crystal & symmetry & system & theory & calculated bandgap [eV] \\
\hline
silicon disulfide & No. 164 & on the lattice of SiSe2 & mBEEF & 1.6 \\
LiNbPt$_2$ & No. 123 & +2% biaxial strain in the (001) plane & BEEF-vdW & 0.0 \\